Simulation summary

interstitial H near the HfO2–InP(001) interface (In-terminated InP), 6.2 Å into the InP from interface 2, the lower cation-terminated (001) face of InP against HfO2, bonded to 1 P at charge +1, bonded to 1 In at charge -1 by HSE06 (remark: one site in one model; shallow levels aren't counted; its depth differs with its charge) -> thermodynamically stable charge state for E_F at the InP valence band maximum 1 e, charge state with the lowest formation energy for E_F at the CBM of InP -1 e
V_In close to the interface of Al2O3 and In-terminated InP(001), 0.2 Å deep in InP, measured from interface 1 (upper cation-terminated (001) face of InP against Al2O3), 3 O + 2 P neighbours by r2SCAN (remark: one site in one model; shallow levels aren't counted; the defect moves or rebonds away from this site; includes a wider rearrangement of the stack) -> thermodynamically stable charge state for E_F at the InP valence band maximum 1 e, charge state with the lowest formation energy for E_F at the CBM of InP -3 e